Simulation summary

When cubic HfRu(100)/tetragonal SnF$_{4}$(001) is calculated with r2SCAN+rVV10 with HSE06 band edges (remark: this method failed a lab check: a barrier's change between two metals on one substrate), the hole Schottky barrier is 5.47 eV.
When the MoSi$_{2}$–In$_{2}$AsP(110) interface is calculated with r²SCAN, the interfacial energy is 1.86 J/m^2.
We ran r2SCAN+rVV10 with HSE06 band edges on a trigonal CaI$_{2}$(0001)/monoclinic In$_{6}$S$_{7}$(001) junction and found that its valence band offset (CaI$_{2}$ relative to In$_{6}$S$_{7}$) is -1.44 eV and its conduction band offset (CaI$_{2}$ relative to In$_{6}$S$_{7}$) is 2.13 eV.
When Fm-3m PbTe(110) on C2/m As2Te3(001) is calculated with r2SCAN+rVV10, the work of separation (WoS) is 0.387 J/m^2, the smallest cross-interface atomic separation is 3.08 Å and the dipole-induced potential shift at the interface is -0.0146 eV.
We ran r2SCAN+rVV10 on the BiOI/phosphorene vdW heterojunction and found that its interlayer binding energy is 14.1 meV Å⁻², its interlayer separation is 3.64 Å and its interface dipole (ID) is -0.0745 eV.
We ran r2SCAN+rVV10 on rhombohedral NaTlO$_{2}$(10$\bar{1}$4) deposited on cubic GaAs(110) and found that its work of separation (WoS) is 0.717 J/m^2, its smallest cross-interface atomic separation is 1.80 Å and its dipole-induced potential shift at the interface is -1.34 eV.
We ran r2SCAN+rVV10 on trigonal Cd3 F7 Sb3 Sr5 (P3) and found that its net magnetic moment μ is 0.00 μB per atom.
When Fm-3m PrH2(111) on F-43m BAs(111)B is calculated with r2SCAN+rVV10 (remark: this method failed a lab check: work of separation), the work of separation (WoS) is 1.74 J/m^2.
We ran r2SCAN+rVV10 with HSE06 band edges on P63/mmc Hf2S(0001) on Fm-3m CaS(100) (remark: this method failed a lab check: a barrier's change between two metals on one substrate) and found that its electron Schottky barrier is 0.145 eV and its hole Schottky barrier is 3.25 eV.
When F-43m ZnSe(100) on P42/mnm TiO2(100) is calculated with r2SCAN+rVV10 with HSE06 band edges, the valence band offset (ZnSe relative to TiO$_{2}$) is 2.77 eV and the conduction band offset (ZnSe relative to TiO$_{2}$) is 1.73 eV.
We ran r²SCAN on Pd$_{3}$Ti in contact with a-Al$_{2}$O$_{3}$ (remark: a learned potential made the glass) and found that its workfunction of the detached gate metal is 4.28 eV and its W$_{sep}$ (unrelaxed) is 1.60 J/m^2.
We ran r2SCAN+rVV10 with HSE06 band edges on CdI2 on BiOI (remark: this method failed a lab check: barrier for holes) and found that its valence band offset (BiOI relative to CdI$_{2}$) is -0.114 eV.
When tetragonal Zr$_{3}$Te(110)/cubic Rb$_{2}$Se(110) is calculated with r2SCAN+rVV10 with HSE06 band edges (remark: this method failed a lab check: a barrier's change between two metals on one substrate), the electron Schottky barrier is 0.235 eV and the hole Schottky barrier is 2.40 eV.
When a cubic BeS(100)/cubic TbN(100) junction is calculated with r2SCAN+rVV10 with HSE06 band edges (remark: 4f levels left out), the valence band offset (BeS relative to TbN) is -0.853 eV and the conduction band offset (BeS relative to TbN) is 2.50 eV.
When cubic NaCl(100) deposited on tetragonal AgAuF$_{4}$(100) is calculated with r2SCAN+rVV10, the work of separation (WoS) is 0.454 J/m^2, the smallest cross-interface atomic separation is 2.36 Å and the dipole-induced potential shift at the interface is -0.645 eV.
We ran r2SCAN+rVV10 with HSE06 band edges on the wurtzite-type BeO(11$\bar{2}$0)–TiN(001) interface and found that its electron Schottky barrier is 3.76 eV.
When a rhombohedral KLaO$_{2}$(0001)/rhombohedral RbLaO$_{2}$(0001) junction is calculated with r2SCAN+rVV10 with HSE06 band edges, the valence band offset (KLaO$_{2}$ relative to RbLaO$_{2}$) is -0.131 eV and the conduction band offset (KLaO$_{2}$ relative to RbLaO$_{2}$) is 0.253 eV.
When AlAs/GaAs0.1875Sb0.8125 on In0.375Al0.625As(110) is calculated with HSE06+SOC, the conduction band offset (GaAs$_{0.1875}$Sb$_{0.8125}$ relative to AlAs) is -0.0633 eV, the valence band offset (AlAs relative to GaAs$_{0.1875}$Sb$_{0.8125}$) is -1.29 eV, the computed band gap of AlAs is 1.86 eV and the computed band gap of GaAs$_{0.1875}$Sb$_{0.8125}$ is 0.509 eV.
We ran r2SCAN+rVV10 with HSE06 band edges on Fm-3m TiN(100) on P63/mmc Li3As(0001) (remark: this method failed a lab check: a barrier's change between two metals on one substrate) and found that its electron Schottky barrier is 0.0244 eV and its hole Schottky barrier is 1.06 eV.
When the junction between β-Al$_{0.25}$Ga$_{1.75}$O$_{3}$ and β-Al$_{1.5}$In$_{0.5}$O$_{3}$ (substrate: β-Al$_{0.25}$Ga$_{1.75}$O$_{3}$(010)) is calculated with a dielectric-dependent hybrid+SOC, the conduction band offset (β-Al$_{1.5}$In$_{0.5}$O$_{3}$ relative to β-Al$_{0.25}$Ga$_{1.75}$O$_{3}$) is 0.549 eV, the computed band gap of β-Al$_{0.25}$Ga$_{1.75}$O$_{3}$ is 5.31 eV and the computed band gap of β-Al$_{1.5}$In$_{0.5}$O$_{3}$ is 6.11 eV.
We ran r2SCAN+rVV10 with HSE06 band edges on a cubic LiBr(100)/cubic CuCl(100) junction and found that its valence band offset (LiBr relative to CuCl) is -1.43 eV and its conduction band offset (LiBr relative to CuCl) is 2.34 eV.
We ran r²SCAN on rhombohedral ZrTa$_{2}$C$_{2}$ (zirconium tantalum carbide) (R$\bar{3}$m) and found that its compression modulus is 252 GPa.
We ran r2SCAN+rVV10 with HSE06 band edges on a tetragonal CuAlSe$_{2}$(110)/SiC(110) (F$\bar{4}$3m) junction and found that its valence band offset (CuAlSe$_{2}$ relative to SiC) is 0.421 eV and its conduction band offset (CuAlSe$_{2}$ relative to SiC) is 0.507 eV.
When AuSr in contact with a-HfO$_{2}$ is calculated with r2SCAN with HSE06 band edges (remark: a learned potential made the glass; doubtful), the hole Schottky barrier is 4.52 eV.
We ran r2SCAN+rVV10 on P-3m1 Sc2C(01-11) on Pnma NiSi(011) and found that its work of separation (WoS) is 2.99 J/m^2, its smallest cross-interface atomic separation is 1.87 Å and its ΔΦ (Sc$_{2}$C relative to NiSi) is -1.60 eV.
When a tetragonal BaTiO$_{3}$(100)/InSe(0001) (P6$_{3}$/mmc) junction is calculated with r2SCAN+rVV10 with HSE06 band edges, the valence band offset (BaTiO$_{3}$ relative to InSe) is -1.55 eV and the conduction band offset (BaTiO$_{3}$ relative to InSe) is 0.617 eV.
We ran r2SCAN+rVV10 on P42/mnm MgF2(100) on C2/m AlNbO4(20-1) and found that its work of separation (WoS) is 0.493 J/m^2, its smallest cross-interface atomic separation is 2.08 Å and its dipole-induced potential shift at the interface is 0.632 eV.
When tetragonal intermetallic ZrIn$_{2}$ (I4$_{1}$/amd) is calculated with r²SCAN, the compression modulus is 90 GPa.
When trigonal MgBr$_{2}$(0001) deposited on hexagonal WSe$_{2}$(0001) is calculated with r2SCAN+rVV10, the work of separation (WoS) is 0.225 J/m^2, the smallest cross-interface atomic separation is 3.67 Å and the dipole-induced potential shift at the interface is -0.0586 eV.
We ran r2SCAN+rVV10 on orthorhombic YF$_{3}$(101) deposited on tetragonal CaMoO$_{4}$(112) and found that its work of separation (WoS) is 0.863 J/m^2, its smallest cross-interface atomic separation is 2.29 Å and its dipole-induced potential shift at the interface is 0.472 eV.
When trigonal Sc$_{3}$MgO (scandium magnesium oxide) (P3m1) is calculated with r²SCAN, the volume per atom is 18.9 A^3/atom.
We ran r2SCAN+rVV10 on Fm-3m Pd(111) on P21/c MoO2(010) and found that its work of separation (WoS) is 1.77 J/m^2, its smallest cross-interface atomic separation is 1.99 Å and its ΔΦ (Pd relative to MoO$_{2}$) is -0.824 eV.